## MgO, Mn substitutional on Mg, charge +2, spin 3/2, about Oh symmetry, nucleus: Mn with 6 O at 1.93 Å, part of the defect and with the most spin
hybrid DFT (HSE06) results
remark: not checked against measurements
e²Qq/h (⁵⁵Mn): 0.00 MHz

## rutile SnO<sub>2</sub> in P4<sub>2</sub>/mnm, tetragonal, Mn substitutional on Sn, charge 0, spin 3/2, about D2h symmetry, nucleus: Mn with 6 O at 1.94 to 1.96 Å, part of the defect and with the most spin
PBEsol on HSE06 geometries results
remark: not checked against measurements
e²Qq/h (⁵⁵Mn): -3.45 MHz

## Si, Mn in an interstitial position adjacent to Ga on a lattice site, charge 0, spin 2, about Cs symmetry, nucleus: Mn with 9 Si at 2.45 to 2.80 Å and 1 Ga at 2.49 Å, part of the defect and with the most spin
r²SCAN on HSE06 geometries results
remark: not checked against measurements
e²Qq/h (⁵⁵Mn): -26.6 MHz

## anatase TiO2 in I41/amd, Mn on Ti's site, charge +1, spin 2, about Cs symmetry, nucleus: Mn with 6 O at 1.84 to 1.94 Å, part of the defect and with the most spin
PBEsol on HSE06 geometries results
remark: not checked against measurements; a lower, rearranged state exists; a state with opposed spins is lower; the ground state is unsure; not a gapped ground state in this method
e²Qq/h (⁵⁵Mn): 2.69 MHz